## amorphous Ga-Zn oxide (Ga:Zn = 2:1), O atom (bonded to 2 Ga and 1 Zn; 2.81 Å from the defect) at an O vacancy holding one H (charge +1; as H on metal; the missing O was bonded to 2 Ga and 1 Zn; nearest metals Ga at 1.9 Å, Zn at 2.0 Å, Ga at 2.5 Å, Ga at 2.5 Å and Zn at 3.5 Å)
HSE06 on r²SCAN geometries results
remark: such values missed their lab check; a learned potential made the glass; includes a lasting rearrangement of the glass
oxygen-17 quadrupolar coupling C_Q: 5.25 MHz

## the gas-phase ion-pair formation e⁻ + Co(CO)2(NO)(SMe2) → Co(CO)2(SMe2)⁺ + NO⁻ + e⁻
ωB97M-V//ωB97X-D3(BJ) results
remark: not checked against measurements; spin-contaminated
0 K thermochemical threshold energy: 7.44 eV

## gallium zinc oxide (amorphous, 1 Ga per 2 Zn), O atom (of a hydroxyl; neighbours Ga at 1.94 Å (which has 3 O), Ga at 1.99 Å (5 O); H at 0.974 Å; 0.97 Å from the defect) at interstitial H (charge -1; as a hydroxyl; nearest metals Ga at 2.3 Å, Ga at 2.5 Å, Ga at 2.5 Å, Zn at 3.0 Å and Zn at 3.5 Å)
LAK on r²SCAN geometries results
remark: such values missed their lab check; a learned potential made the glass; metals trap two of the electrons, and in HSE06 such forms are almost never as stable as charge +1
oxygen-17 quadrupolar coupling C_Q: 6.62 MHz
asymmetry parameter of the nuclear quadrupole interaction: 0.89

## t-hafnium(IV) oxide, substitutional Ir impurity at the Hf site (Ir_Hf)
r²SCAN with HSE06 band edges results
remark: such peaks were too low in GaN
emission peak energy for radiative electron capture in charge state 0: 2.34 eV

## Si-doped BAs (F-43m, 3.12% of As sites substituted, 1.1×10²¹ cm⁻³), non-SOC calculation, ordered array of neutral impurities, host at its undoped r2SCAN lattice constants
HSE06 on r²SCAN geometries results
remark: not checked against measurements
Fermi level position below the valence band maximum: 0.380 eV
depth of the Fermi level below the CBM: 2.117 eV

## zincblende gallium monoarsenide [F-43m, no. 216], substitutional Mn impurity at the Ga site (Mn_Ga), charge 0, spin 2, about C3v symmetry, nucleus: As with 4 Ga at 2.45 to 2.46 Å, 6.2 Å from the atom with the most spin, mean of 3 alike
HSE06 results
⁷⁵As nuclear quadrupole coupling constant: 7.62 MHz
nuclear quadrupole coupling asymmetry η: 0.10
Voronoi atomic spin population ρ: -0.025 electrons
p contribution to the site's PAW-sphere spin magnetisation: -0.016 electrons

## otherwise adsorbate-free AlN(10-10), reaction Al(CH3)2* → AlCH3* + CH3* (decomposition of an adsorbed fragment; the group's CH3 moves to a surface Al atom that is three or more bonds from its site, and its Al atom bonds to a surface N atom that is two bonds from its site) at two bonded surface atoms (Al-H and N-Al(CH3)2), slab area 1.23 nm² per cell
RPBE//r²SCAN+rVV10 results
remark: r2SCAN+rVV10 missed its lab check on barriers
barrier height ΔE‡: 0.21 eV
reverse barrier: 0.51 eV

## gas-phase protolysis TaH2Cp2F + HF → TaHCp2F2 + H2
transition-state theory with Eckart tunneling on r²SCAN-D4//ωB97X-D3(BJ) results
remark: the same calculation in ωB97M-V missed its lab check on rates
log10 of the bimolecular rate constant in cm³/(molecule·s) at 100 °C (high-pressure limit): -17.4
log10 of the bimolecular rate constant in cm³/(molecule·s) at 200 °C (high-pressure limit): -16.5
log10 of the bimolecular rate constant in cm³/(molecule·s) at 300 °C (high-pressure limit): -15.9
log10 of the bimolecular rate constant in cm³/(molecule·s) at 400 °C (high-pressure limit): -15.4

## gaseous SnCl3(OAc), name: (acetato)trichlorotin
G0W0@ωB97X-D3(BJ)//ωB97X-D3(BJ) results
remark: not checked against measurements
BE of occupied level 8 (levels counted from the highest, degeneracies grouped): 13.8 eV
BE of occupied level 9 (levels counted from the highest, degeneracies grouped): 13.8 eV
BE of occupied level 10 (levels counted from the highest, degeneracies grouped): 15.1 eV
BE of occupied level 11 (levels counted from the highest, degeneracies grouped): 15.6 eV
BE of occupied level 12 (levels counted from the highest, degeneracies grouped): 16.6 eV
BE of occupied level 13 (levels counted from the highest, degeneracies grouped): 17.2 eV

## TS1 (SiF3-OSi(OH)3 + HF, Si–O cleavage, SiO2 cluster model, aq.), 1 further explicit water, etchant at 1 mol/L, associative path; at this point: Si-F forms and H transfer
ωB97M-V/SMD//B3LYP-D4 results
Wiberg index of the scissile Si–O bond to the leaving group: 0.74
central Si atomic charge (IAO): 2.10 e
IAO partial charge of the leaving oxygen atom: -1.02 e
Wiberg bond index of the forming Si–F bond: 0.21

## O adatom on Zn(0001)
RPBE results
remark: the same calculation in r2SCAN+rVV10 missed its lab check on barriers
ΔE_hop, easy direction: 0.622 eV

## interfacial Zn at coincident Mo(110)/Ti(0001), solute coverage 1 atom per 1.05 nm², 15:14 coincidence cell, 0.4° rotation, Ti strained 1.4% and -0.6%
r2SCAN results
remark: not checked against measurements; an idealized interface, with no sites tried inside the Ti; the partner has distorted; may depend strongly on the coverage; the host has moments that may be an artifact
free-surface segregation energy of a solute from a substitutional site in bulk Mo to the Mo fracture surface (negative if bound): -1.00 eV

## ZnMgSe2 [P-4m2, no. 115], substitutional Zr impurity at the Mg site (Zr_Mg), chemically ordered alloy
r²SCAN+rVV10 with HSE06 band edges results
zero-phonon line for hole capture in charge state +1: 1.60 eV
dFC (hole capture, initial charge state +1): 0.36 eV
avg. phonon energy (h⁺ capture at q = +1): 26 meV
HR factor S, lower limit (h⁺ capture, charge state +1): 14.0
crossing-point barrier for nonradiative multiphonon hole capture by the center in charge state +1: 1.06 eV
spectral width of the emission at T = 300 K (h⁺ capture, initial q = +1): 0.33 eV

## gaseous B(CF3)Cl2, name: dichloro(trifluoromethyl)borane
binary-encounter-Bethe (BEB) theory on G0W0 levels//ωB97X-D3(BJ) results
remark: not checked against measurements
Maxwellian EII rate coefficient at kT_e = 2 eV: 8.5e-17 m³/s
Maxwellian EII rate coefficient at kT_e = 3 eV: 1.1e-15 m³/s
Maxwellian EII rate coefficient at kT_e = 5 eV: 9.7e-15 m³/s
Maxwellian EII rate coefficient at kT_e = 10 eV: 6.5e-14 m³/s

## HfHNF* dissociation to HfHF* and N* on HfN(100) with mixed Hf/N termination
r²SCAN+rVV10//rev-vdW-DF2 results
remark: this method puts whole depositions too far uphill
surface reaction energy ΔE, each adsorbate in its own cell: 2.50 eV

## diamond cubic elemental silicon [Fd-3m, no. 227], I substitutional (I_Si), 1 × 10²⁰ cm⁻³ defects in the +2 charge state, 1 unpaired electron each, excluding scattering by free carriers
r²SCAN + T-matrix and Boltzmann transport results
remark: this method missed its lab check on dopants that give free carriers; leaves out scattering by the defect's spin or reorientation
LTC at 300 K with the defect modelled solely by its mass difference ΔM: 73.5 W/(m K)
lattice thermal conductivity at 300 K with defect scattering from force-constant changes only: 71.3 W/(m K)

## B_Si near the interface of SiO2 with the polar (0001) and (000-1) faces of 4H-SiC, depth 3.7 Å in the 4H-SiC, SiO2 on Si-face (0001), interface 1
HSE06 results
remark: one site in one model; shallow levels aren't counted
stable charge state q at EF = EV (4H-SiC): 0.00 e
equilibrium defect charge with EF aligned to the bottom of the conduction band of 4H-SiC: -1 e

## aqueous ligand substitution [Zr(OH)4(H2O)2] + C8H6O4 → [Zr(C8H4O4)(OH)2(H2O)3] + H2O, ligand, in any protonation state: phthalate
LC-ωPBE-D3(BJ)/SMD//B3LYP-D4 with no outer waters results
remark: not checked against measurements, and ωB97M-V/SMD's mean absolute error on binding constants is 9.3 log units
log Keq at 25 °C: 7.6

## Hf0.5Zr0.5O2 + 3.12 at.% Y + 3.12 at.% P (cation basis), orthorhombic Pbca, antipolar, 0 GPa, Hf15Zr15YPO64 quasirandom supercell, single configuration
LDA results
remark: not checked against measurements
relative energy with respect to the ferroelectric Pca2_1 phase: 1.1 meV per formula unit

## clean tantalum (110) surface, ordered monolayer of the carboxylic acid C7H5F9O2 (R-COOH → RCOO* + ½ H2, R = 1H,1H,2H,2H-perfluorohexyl)
r²SCAN+rVV10 on rev-vdW-DF2 geometries results
remark: this kind of calculation missed its lab check; at one density or more, a carboxylate has bent over, and binds through its carbon too
SAM packing density with the lowest energy per adsorbate (2.61 vs 3.26 vs 3.72): 3.26 molecules/nm²

## non-crystalline In2O3, O atom (bonded to 3 In; 2.94 Å from the defect) at interstitial H (charge -1; as H on metal; nearest metals In at 1.9 Å, In at 2.7 Å, In at 2.9 Å, In at 3.1 Å and In at 3.2 Å)
LAK on r²SCAN geometries results
remark: such values missed their lab check; a learned potential made the glass; usually not the lowest form at this charge
oxygen-17 quadrupolar coupling C_Q: 4.02 MHz

## aqueous cleavage of the Si-O bond of Si(OH)3-OGe(OH)3 (a cluster model of SiGe's oxide) by HF with HCl, reactants plus 3 explicit H2O, preformed etchant complex conc. 1 M, associative mechanism
r²SCAN-D4/SMD//B3LYP-D4 results
remark: this method missed its lab check; the change with temperature is unreliable
log10(k_Eyring/s⁻¹) per bond at 80 °C with 1 mol/L pre-associated etchant: 3.8

## AlCl2/RuAl(110) with mixed Al/Ru termination
RPBE//rev-vdW-DF2 results
remark: the same calculation in rev-vdW-DF2 missed its lab check
ΔEf (vs. Al(s), HCl(g), H2(g)): -3.16 eV

## bare Mo(110), band of the antisymmetric deformation of CH3 bonded to N (the lower in wavenumber of 2 such; 2 modes per cell) at the reacting site before the step NMe2* + H* → HNMe2 (earlier: HNMe2 dissociates at a bond to H), 1.1 nm² cell
PBEsol results
remark: such values missed their lab check in r2SCAN+rVV10
intensity-weighted mean harmonic frequency: 1301 cm⁻¹

## Al7BN8 [Cm, no. 8], substitutional K impurity at the B site (K_B), chemically ordered alloy
HSE06 results
remark: not converged with the cell's size; the host's gap may be too narrow
(-1/-2) defect level above the top of the valence band: 1.41 eV
(-1/-2) defect level below the bottom of the conduction band: 3.64 eV

## Si0.5Ge0.5(100), with OH on each dimer's Si and H on its Ge, on alternate sides of the row, etch step (*GeH)(*Si)2Si(OH) + HF(g) + HF(g) → (*Si)2SiF(OH) + *GeH2 + HF(g) (HF breaking the Si-Ge dimer bond, with a second HF as the proton's relay), at the Si that starts bonded to O at 1.66, Si at 2.35, Si at 2.36 and Ge at 2.47 Å, whose 2.47 Å bond breaks, 1.22 nm² cell
RPBE//r²SCAN+rVV10 results
remark: not checked against measurements; one random arrangement of the alloy
simultaneous adsorption energy of both reactant molecules (below zero when bound): -0.67 eV
energy of reaction for infinitely separated reactants and products: -0.87 eV
ΔEr for the most favorable site identified (isolated reactants → isolated products): -0.92 eV
energy of the adsorbed products relative to the separated reactants: -1.01 eV
desorption energy of the gas-phase product: 0.14 eV

## H diffusion along the coincident-site Cu(111)/SiO2(0001) heterointerface (O-terminated α-quartz SiO2), commensurate 4:1 interface supercell, rotated 0°, SiO2 strained 2.8%/2.8%
RPBE results
remark: the same calculation in r2SCAN missed its lab check; an idealized interface
energy penalty for substitutional occupancy by H relative to its most stable state there: 0.00 eV
energy of H in the interstitial position above its ground-state configuration there: 0.11 eV

## aqueous oxidation of the Si-H bond of Si-H at a corner of a ten-atom cage cut from silicon and capped with H, as on a (111) face (a cluster model of silicon) by H2O2 with HCl, 3 additional explicit water molecules, 1 M preassociated etchant, single-step oxidation
ωB97M-V/C-PCM//B3LYP-D4 results
remark: this method missed its lab check; B3LYP-D4 and ωB97M-V disagree, so the saddle may be misplaced; probably too high, as this functional overestimates saddles with a long O-O bond
Gibbs free energy of activation ΔG‡ at 25 °C for the greatest climb from the reactants or any previously reached minimum: 139.1 kJ mol⁻¹
log10(k_Eyring/s⁻¹) per bond at 25 °C with 1 mol/L pre-associated etchant: -11.6

## amorphous HfO2 film on amorphous InGaZn4O7, Ga atom (bonded to 4 O at 1.83 to 1.88 Å; 3.4 Å from the defect's centre; 4.5 Å into the amorphous InGaZn4O7 from the interface) at N on O's site with added H (charge +6; 4.0 Å into the amorphous InGaZn4O7 from the interface) in a stack
HSE06 ΔSCF results
remark: atoms' shifts narrowly missed their lab check; one small model of the interface; includes a wider rearrangement of the stack; an unsure alignment; atoms move off their sites
Ga 2p chemical shift relative to the same atom in the absence of the defect: 0.66 eV

## layer-doped Pca21 HfO2 (Y cation fraction 12.5%, adjacent cation planes parallel to the ab plane filled in succession, charge compensated by vacancies on 3.12% of the O sublattice), stress-free Hf28Y4O62 supercell, uniform ferroelectric switching through the tetragonal phase
r²SCAN+rVV10 results
remark: a more distorted form of the stress-free polar phase is lower
volume per cation site at the transition state: 33.66 Å3
calculated electronic band gap (at the transition state): 4.3 eV

## gas-phase dissociation SiMe2(OEt)2 → SiMe2(OEt) + OEt
CCSD(T)//ωB97X-D3(BJ) results
remark: not checked against measurements; a structure keeps a stray imaginary mode
energy required to break the bond at T = 0 K: 5.27 eV

## beta-gallium sesquioxide [C2/m, no. 12], defect pair of a substitutional S impurity at the O site and interstitial O (S_O–O_i), charge 0, at a 3-fold site of O, Cs symmetry, local vibrational mode: the only one, shared by the defect's O and S
RPBE at r²SCAN's lattice results
remark: its lab check passed, but had no case like this
harm. freq.: 1013 cm⁻¹